Simulation summary

We ran PBEsol on the (11-20) surface of YNiCuZn (R3m) (6.2 Å film) and found that its surface formation energy is 1.51 J m-2.